Simulation summary

Q: What does HSE06@PBE give for monoclinic CaCd2ZnO4 in Pm, No. 6?
A: The calculated smallest direct gap is 2.006 eV.

Q: What does HSE03 give for rhombohedral tribarium tungstate in R-3, No. 148?
A: The calculated smallest direct gap is 4.078 eV.

Task: estimate the PBE0 result for tetragonal barium titanate.
Answer: calculated smallest direct gap 4.467 eV
In experiments on BaTiO3 (P4mm), the smallest direct gap is 3.13 eV (tetragonal, single crystal, 298 K, from k^2 extrapolation, optical absorption edge).

Task: estimate the WC result for monoclinic HfSnGeSi3N8 in Pm, No. 6 (at 6 GPa).
Answer: calculated smallest direct gap 2.106 eV

Task: estimate the LDA result for tetragonal ZnHgTe2 in P-4m2, No. 115 (biaxially strained by +1% in the (001) plane).
Answer: calculated smallest direct gap 0.186 eV

Q: What does HSE06@PBE give for trigonal WMoSTe3 in P3m1, No. 156 ([1-100] axis strained uniaxially by -2%)?
A: The calculated smallest direct gap is 1.199 eV.

Task: estimate the HSEsol result for orthorhombic Ga4AsP3 in Amm2, No. 38.
Answer: calculated smallest direct gap 1.879 eV

Task: estimate the PBE result for tetragonal zirconium silicate in I-4m2, No. 119.
Answer: calculated smallest direct gap 3.464 eV

Task: estimate the PW91 result for CuAlO2 in Pna21.
Answer: calculated smallest direct gap 0.662 eV

Q: What does HSE06 give for tetragonal Al2PSb in P-4m2, No. 115 ([100] axis strained uniaxially by +1.2%)?
A: The calculated smallest direct gap is 1.167 eV.

Task: estimate the GFN1-xTB (tight binding) result for orthorhombic AlB3N4 in Imm2, No. 44 (at 4 GPa).
Answer: calculated smallest direct gap 1.802 eV

Q: What does HSE06@PBE give for trigonal Mo2SeTe3 in P3m1, No. 156 (biaxially strained by +1.5% in the (0001) plane)?
A: The calculated smallest direct gap is 1.303 eV.

Q: What does GW (G0W0 from PBEsol) give for tetragonal Pb2AlTaO6 in P4/mmm, No. 123?
A: The calculated smallest direct gap is 2.857 eV.

Q: What does HSE06 give for delafossite LaCuO2?
A: The calculated smallest direct gap is 4.147 eV.

Q: What does r2SCAN give for a nanosheet of HfSn3S8 (biaxial strain ε_∥ = -1%)?
A: The calculated smallest direct gap is 1.294 eV.

Task: estimate the PBEsol result for RbAlO2 in Fd-3m (+1.6% biaxial strain in the (111) plane).
Answer: calculated smallest direct gap 3.163 eV

Task: estimate the PBE result for delafossite YCuO2 in R-3m.
Answer: calculated smallest direct gap 2.751 eV

Q: What does HSE06 give for TiO2 in P42/mnm (on the lattice of GeO2)?
A: The calculated smallest direct gap is 3.510 eV.
As measured, unstrained TiO2 (rutile, P42/mnm) has a smallest direct gap of 3.2 eV.

Task: estimate the PBE result for monoclinic TiMoN2O2 in C2/m, No. 12 (biaxially strained by +0.5% in the (010) plane).
Answer: calculated smallest direct gap 1.520 eV

Task: estimate the mBJ result for YSc2N3 in C2/c.
Answer: calculated smallest direct gap 1.610 eV

Task: estimate the HSE06@PBE result for triclinic SnGeS3Se in P1, No. 1 (biaxially strained by +3% in the (001) plane).
Answer: calculated smallest direct gap 2.916 eV

Q: What does PBE give for monoclinic SiGe3O8 in C2, No. 5 ([010] axis strained uniaxially by +2%)?
A: The calculated smallest direct gap is 3.884 eV.

Q: What does HSE06@PBE give for orthorhombic Sn3ZnO4 in Pmm2, No. 25 (biaxially strained by -2.25% in the (001) plane)?
A: The calculated smallest direct gap is 2.106 eV.

Task: estimate the HSE06+D3(BJ) result for monoclinic BiSbSeTe2 in P2_1/m, No. 11 (+2.4% (010) biaxial strain, out-of-plane dimension fixed).
Answer: calculated smallest direct gap 0.663 eV